{"compound": "YNb", "space_group": "Pm-3m", "method": "DFT-r2SCAN", "average band velocity magnitude at EF [10⁵ m/s]": 3.672, "structural energy difference relative to the P-6m2 form [meV/atom]": 151.7}
{"compound": "MoIrSiGe", "space_group": "Pmm2, #25", "method": "DFT-r2SCAN", "distance from silicon to the furthest atom in its first coordination sphere [angstrom]": 3.089}
{"compound": "Pt3Cd3In2", "space_group": "Pmm2, #25", "method": "DFT-PBE", "atomic volume [Å3/atom]": 18.9}
{"compound": "CdHg2", "space_group": "P6/mmm, #191", "method": "DFT (LDA)", "density of states within about 0.2 eV of the Fermi energy [states/eV per atom]": 0.319}
{"compound": "SnSiO4", "space_group": "Cmmm", "system": "+1.5% biaxial strain in the (001) plane", "method": "GW (G₀W₀@PBE)", "calculated minimum direct band gap [eV]": 3.347}
{"compound": "La2Mn2N3Cl3", "space_group": "P-6m2", "system": "on the lattice of In2Mn2N3Cl3", "method": "RPBE", "magnetic moment per atom [μB/atom]": 0.69}
{"compound": "PtFeNi6", "space_group": "Fm-3m, #225", "system": "+0.75% isotropic strain within the (001) plane", "method": "EAM (force field)", "atomic volume [Å3/atom]": 11.1}
{"compound": "Fe2Te3", "space_group": "P-31c, #163", "method": "DFT-PBEsol", "atomic volume [Å3/atom]": 19.9}
{"compound": "GaYN2", "space_group": "P3m1", "method": "SevenNet-0+D3(BJ) (machine-learned potential)", "remark": "doubtful: it relaxed to a cell whose proportions differ from the given one's by over 8%", "formation energy from the elements [eV per atom]": -0.94}
{"compound": "Ga4Se3S", "space_group": "P3m1", "system": "-3.6% biaxial strain in the (0001) plane", "method": "PBE+D3(BJ)", "lowest zone-center optical phonon frequency (negative if imaginary) [cm⁻¹]": 21.05}
{"compound": "SrCaSTe", "space_group": "R3m, #160", "system": "uniaxial strain ∥ [0001]: +2%", "method": "HSE06@PBE", "calculated minimum direct band gap [eV]": 3.089}
{"compound": "CdBe3SSe3", "space_group": "R3m, #160", "method": "DFT (LDA)", "remark": "without LO-TO splitting", "maximum zone-center phonon frequency (no LO-TO splitting) [cm⁻¹]": 545}